DFT results

| Crystal | Space group | Case | Theory | Remark | Result |
|---|---|---|---|---|---|
| BaCa2Br6 | P-31m | +1.2% [0001] uniaxial strain | PBEsol | - | lowest ω_opt(Γ) (< 0 if imaginary) 21.75 1/cm |
| ordered Ga0.5Al0.5P0.25Sb0.75 | P3m1 | - | r2SCAN | - | lowest ω_opt(Γ) (< 0 if imaginary) 41.20 1/cm; mean κ_lat (T = 300 K) 21.13 W/(m·K); lattice thermal conductivity perpendicular to the c axis at 300 K 24.70 W/(m·K); directionally averaged lattice thermal conductivity at 300 K without isotope scattering 21.53 W/(m·K) |
| BaSrCrTaO6 | F-43m | at 2 GPa | PBEsol | not the ground state | lowest ω_opt(Γ) (< 0 if imaginary) 72.82 1/cm |
| Ni2ZrGe2 | I4/mmm | - | AM05 | - | lowest ω_opt(Γ) (< 0 if imaginary) 112.2 1/cm |
| Na2SnF6 | P-31m | - | PET-MAD-S 1.6 (machine-learned potential) | - | lowest ω_opt(Γ) (< 0 if imaginary) 57.88 1/cm |
| Bi2Se3 | P-3m1 | - | r²SCAN+D3(BJ) | - | lowest ω_opt(Γ) (< 0 if imaginary) 40.75 1/cm |
| Ta2VB4 | Immm | - | SevenNet-l3i5 (machine-learned potential) | - | lowest ω_opt(Γ) (< 0 if imaginary) 115.6 1/cm |
| MgMoRu2 | P4/mmm | - | PET-OMat-S (machine-learned potential) | - | lowest ω_opt(Γ) (< 0 if imaginary) 97.82 1/cm |
| ZnWF6 | R-3 | - | r2SCAN | - | lowest ω_opt(Γ) (< 0 if imaginary) 119.5 1/cm |
| RbCsPdC2 | P3m1 | - | PBEsol | - | lowest ω_opt(Γ) (< 0 if imaginary) 31.65 1/cm; average ε_∞ 5.309; directionally averaged long-wavelength refractive index 2.304 |
| CoNi8 | I4/mmm | - | r2SCAN | - | lowest ω_opt(Γ) (< 0 if imaginary) 188.1 1/cm |
| LuYTa2O8 | P2 | - | PBEsol | - | lowest ω_opt(Γ) (< 0 if imaginary) 106.7 1/cm; average ε_∞ 4.750; directionally averaged long-wavelength refractive index 2.179 |
| ordered Hg0.75Zn0.25Te | R3m | - | SevenNet-0 (machine-learned potential) | - | lowest ω_opt(Γ) (< 0 if imaginary) 17.44 1/cm |
| Sr2CdO2ClBr | I4mm | at the lattice parameters of Sr2ZnO2ClBr | PBEsol | - | lowest ω_opt(Γ) (< 0 if imaginary) -161.0 1/cm; average ε_∞ 4.136; directionally averaged long-wavelength refractive index 2.034; signed birefringence (n_ε − n_ω) 0.016 |
| La2Rh2Ag | P2/m | - | HSE06 | - | lowest ω_opt(Γ) (< 0 if imaginary) 42.00 1/cm |
| BaPdZn2Si | I4mm | - | HSE06 | - | lowest ω_opt(Γ) (< 0 if imaginary) 83.33 1/cm |